First-principles data

The reaction GeH4(g) + H* → GeH3* + H2(g) (exchange with a surface group; the molecule's Ge atom gives one of its own H atoms to the leaving group, and takes the surface's) at a surface Ge atom on hydrogen-covered germanium (001) 2×1 surface (A = 2.56 nm² per surface cell) was studied in RPBE//r2SCAN+rVV10 (remark: not checked against measurements; a lower path may exist), where its transition-state energy relative to the adsorbed state equals 2.00 eV, its saddle-point energy relative to the separated reactants equals 2.18 eV, its ΔE‡_rev (adsorbed products) equals 2.29 eV and its overall energy barrier including desorption (largest rise from any state to a later one) equals 2.18 eV.
the reaction CH3CH2C(O)CHCHCHCH* + O* → CH3CH2C(O)CHCHCCH* + OH* on the Mo(110) surface was studied in r2SCAN+rVV10//rev-vdW-DF2 (remark: the same calculation in rev-vdW-DF2 missed its lab check), where its activation barrier from reactants adsorbed at infinite separation equals 1.69 eV.
The reaction Si-CH3 + HF → Si-F + CH4 of one molecule with one Si-CH3 bond in organosilicate glass (SiCOH) with one methyl group to each Si (modelled as Si22C22O33H66) (at one 1.84 Å bond picked as typical, with the attacked Si bonded to 3 O and 1 C, and the leaving C to 3 H and 1 Si at angles of 110°, 111° and 113° to the bond, in the product) was studied in r2SCAN+rVV10 (remark: the glass is a bond-switching model), where its Bader charge on Si at the site of attack equals 3.27 e and its partial charge (Bader) on the molecule's F equals -0.86 e.
Within DLPNO-CCSD(T)/CBS//B3LYP-D4 plus ωB97M-V/SMD solvation with no outer waters, the aqueous equilibrium [VO2(OH)2]⁻ + H3PO4 ⇌ [VO2(H2PO4)(OH)]⁻ + H2O (ligand, in any protonation state: phosphate) (remark: not checked against measurements, and ωB97M-V/SMD's mean absolute error on binding constants is 8.1 log units; a large T1 diagnostic) is found to have a decadic logarithm of K_eq at 25 °C of 5.5.
Within RPBE, pseudomorphic silver on magnesium (0001) (remark: the same calculation in r2SCAN+rVV10 missed its lab check on wetting) is found to have an energy per atom to add ML 1, referenced to strain-free bulk metal (negative if wetting) of -0.08 eV, a layer 2 addition energy per atom, relative to the equilibrium bulk metal of 0.08 eV, a layer 3 addition energy per atom, relative to the equilibrium bulk metal of 0.06 eV, a Δγ for the first monolayer, bulk-metal reference of -0.14 J/m^2, a binding energy per atom of the first monolayer relative to free atoms (positive = bound) of 2.09 eV and an energy per atom for the first ML to go subsurface, under the outermost substrate layer of -0.14 eV.
Within LAK on r2SCAN geometries, a Ga atom (bonded to 4 O; 3.78 Å from the defect) at interstitial H (charge +1; as a hydroxyl; nearest metals In at 2.6 Å, Zn at 2.7 Å, Zn at 2.7 Å, Zn at 2.7 Å and Ga at 3.3 Å) in InGaZnO4 in a low-density amorphous state at 5.24 g/cm³ (remark: such values missed their lab check; a learned potential made the glass) is found to have a gallium-71 quadrupolar coupling C_Q of 13.7 MHz.
gaseous RuO2 was studied in ωB97M-V//PBE0-D3(BJ), where its spin multiplicity of the ground state equals 1.
Within r2SCAN-D4//ωB97X-D3(BJ), the gas-phase protolysis SiH3CH3 + HCl → SiH3Cl + CH4 is found to have a heat of reaction ΔH at 298 K of -93.8 kJ/mol.
Al on La's site next to a vacancy of O in hexagonal La2O3 (P-3m1) (in its lowest form at each charge) was studied in DFT-HSE06 (remark: not checked against measurements), where its V_rel (q = +1, E_F = VBM) equals -1.9 Å3 and its relaxation volume for q = +1, E_F at the CBM equals -1.1 Å3.
Within PBE0-D3(BJ) on r2SCAN+rVV10 geometries, one Ne atom in a-SiOCN containing 11 at.% H (Si40O40N18C10H14 cell) (one cell's bottleneck, ring composition 9 Si, 6 N, 3 O, center 1.61 Å from the nearest unperturbed host atom, shortest guest–host distance 1.99 Å (Ne–H)) (remark: not checked against measurements; the glass is a bond-switching model) is found to have a permeation activation energy E_P (maximum along the most favorable pathway through the glass, measured from the free gas) of 0.34 eV and a diffusion barrier (highest point on the lowest-barrier path through the glass, relative to the lowest-energy site) of 0.44 eV.
A defect pair of a substitutional germanium atom and a hydrogen interstitial defect in c-silicon (charge 0, spin 1/2, about C3v symmetry, nucleus: Si with 4 Si at 2.35 to 2.36 Å, 5.75 Å from the atom with the most spin, mean of 3 alike) was studied in DD-PBE0 on HSE06 geometries (remark: this charge is never the stable one; probably depends on the cell's size), where its spin-up minus spin-down electron count in the atom's Voronoi cell equals 0.004 electrons.
Within r2SCAN+rVV10, one NH3 molecule in carbon-doped oxide (SiCOH) with two CH3 for every three Si (amorphous Si27C18O45H54 model) (guest in the most stable position of one cell, its centre 1.19 Å from the nearest atom of the empty glass, nearest guest–host pair H–H at 2.44 Å) (remark: not checked against measurements; the glass is a bond-switching model) is found to have a solution energy (relative to the free gas, negative if bound) of -0.41 eV and a ZPE correction to the solution energy of 0.05 eV.
Within ωB97M-V//ωB97X-D3(BJ), the gas-phase dissociation AlF3(NHMe2) → AlF3 + HNMe2 (remark: not checked against measurements) is found to have a bond dissociation energy (BDE) at 0 K of 1.92 eV.
Within r2SCAN+rVV10, ferroelectric orthorhombic (Pca2_1) Hf0.5Zr0.5O2(111) sandwiched between short-circuited V-terminated VN(111) electrodes (6 cation planes thick, ordered alloy, rock-salt VN strained to fit the film, abrupt single-domain model, polarization counted from cubic fluorite, at the interface that the polarization points away from) (remark: not checked against measurements; the electrode is strained by up to 6.9%; an electrode reconstructed) is found to have an interface distance d from the film's terminal cations to the electrode's first atomic layer of 2.64 Å, a Δz_buckling (first electrode layer) of 0.34 Å, a σ_Bader (electrode half next to the interface) of 4.06 e/nm², a mean Bader charge q_Bader of the film's outermost O of -1.38 e and a signed distance from the film's outermost cation plane to its outermost oxygen atom (outward positive) of 1.26 Å.
Within DFT-r2SCAN, O interstitial in amorphous In-Zn-O (In:Zn = 1:5) (at a site where it rests at charge 0 as a peroxide ion, with O bonded to Zn at 1.96 Å, Zn at 2.01 Å, Zn at 2.17 Å, and O bonded to Zn at 2.05 Å, In at 2.20 Å) (remark: a learned potential made the glass; not checked against measurements, and a related check on crystals missed; a single hole may be bound too weakly; one site in one model; a lower form of another sort isn't counted) is found to have an effective correlation energy U of -0.22 eV.
SiHF2_ads → SiF2_ads + H_ads on silicon-terminated CoSi2(111) was studied in harmonic transition-state theory on r2SCAN+rVV10//rev-vdW-DF2 (remark: the same calculation in rev-vdW-DF2 missed its lab check on barriers), where its log10(k_1/s⁻¹), forward step, T = 200 °C equals 10.6, its log10(k_1/s⁻¹), forward step, T = 300 °C equals 10.9, its log10(k_1/s⁻¹), forward step, T = 400 °C equals 11.1 and its common logarithm of the rate constant of the back reaction in s⁻¹ per site, at 300 °C and unit coverages equals 7.9.
The antiphase boundary on (110) in RuAl (Pm-3m) (with a shift of 1/2[1-11], after sliding sideways from the ideal structure, under 2% compressive biaxial strain in the plane) was studied in DFT-r2SCAN (remark: rough), where its expansion normal to the fault plane equals 0.18 Å.
Within DFT-r2SCAN, P42/nmc tetragonal ZrO2 containing 12.5% gallium and 12.5% niobium on the metal sites (cell and ions relaxed to zero stress, single Zr24Ga4Nb4O64 SQS cell) (remark: not checked against measurements; the tetragonal cell is distorted, and is tetragonal only on average; the cell is held, and may deform if free) is found to have a mean optical dielectric constant of 5.06.
Within DFT-HSE06, Ti2Pd3 (Cmcm, #63) (crystal structure from r²SCAN, lattice constants ordered c < b < a) is found to have a ballistic-limit conductance per cross-sectional area, current crossing the (111) plane of 0.456 ×10¹⁵ S/m².
Within r2SCAN+rVV10, P42/nmc tetragonal Hf0.5Zr0.5O2 containing 12.5% indium and 12.5% niobium on the metal sites (cell and ions relaxed to zero stress, single Hf12Zr12In4Nb4O64 SQS cell) is found to have an average effective coordination number of Nb of 5.0, an average bond distance of Nb to its bonded neighbors of 1.961 Å, an average effective coordination number of O of 3.0 and an average bond distance of O to its bonded neighbors of 2.111 Å.
Within LAK on r2SCAN geometries, an O atom (neighbours Ga at 1.90 Å (which has 4 O), Ga at 1.96 Å (4 O), Zn at 1.99 Å (3 O), Zn at 2.19 Å (4 O); 2.9 Å from the defect) at an O vacancy holding one H (charge 0; as H on metal; the missing O was bonded to 1 Ga and 2 Zn; nearest metals Ga at 1.6 Å, Zn at 1.7 Å, Zn at 2.3 Å, Ga at 3.2 Å and Ga at 3.4 Å) in amorphous Ga-Zn oxide (Ga:Zn = 1:1) (remark: not checked against measurements; a learned potential made the glass; this form is never the stable one in HSE06) is found to have an A_iso(¹⁷O) of -35.5 MHz, a ¹⁷O hyperfine principal value (smallest in magnitude) of -27.2 MHz, an intermediate-magnitude ¹⁷O A-tensor principal component of -27.4 MHz and a principal value of A(¹⁷O) with the largest magnitude of -52.0 MHz.
interstitial N at the coincidence interface of IrAl(110) with Ta-terminated WC-type TaN(0001) (one solute atom per 1.14 nm², matched at 9:16 surface cells, rotated by 5.9°, TaN strained by -0.4% and -4.2%) was studied in DFT-PBEsol (remark: not checked against measurements; an idealized interface, with no sites tried inside the TaN), where its minimum segregation energy over all sites, referenced to an interstitial site in bulk IrAl (negative = attractive) equals -3.69 eV.
gaseous Ru(acac)2 (name: bis(acetylacetonato)ruthenium) was studied in binary-encounter-Bethe (BEB) theory on Hartree-Fock orbitals with an ωB97M-V threshold (remark: not checked against measurements; Hartree-Fock's electronic state may differ from DFT's), where its total electron impact ionisation cross-section at 8 eV equals 0.147 Å², its total electron impact ionisation cross-section at 10 eV equals 0.665 Å², its total electron impact ionisation cross-section at 12 eV equals 1.72 Å², its total electron impact ionisation cross-section at 15 eV equals 3.99 Å², its total electron impact ionisation cross-section at 20 eV equals 10.2 Å² and its total electron impact ionisation cross-section at 30 eV equals 20.5 Å².
the gas-phase reaction Zn(NHMe)2 → ZnH(NHMe) + HN=CH2 was studied in r2SCAN-D4//PBE0-D3(BJ) (remark: not checked against measurements), where its ΔH‡ (298 K), one step equals 163.0 kJ/mol.